{"compound": "α-quartz SiO2", "space_group": "P3221", "system": "C_Si-F_i, M_tot = 1 μ_B at q = -2, M_tot = 0 μ_B at q = -3", "method": "r2SCAN", "remark": "it has rearranged away from the named sites; the pair isn't bound at some charges; an unsure charge correction; such energies were too low in their lab check", "vertical photoionization energy (electron release from charge -3) [eV]": 3.40, "vertical emission energy if radiative (hole capture at charge -3) [eV]": 3.21}
{"compound": "ZrHfO4", "space_group": "Pc", "system": "point defect Au_Hf, M_tot = 0 μ_B at q = +1, M_tot = 1 μ_B at q = 0", "method": "HSE06", "remark": "the host also self-traps holes; such energies were too low in their lab check", "vertical photoionization energy (hole release from charge +1) [eV]": 3.02}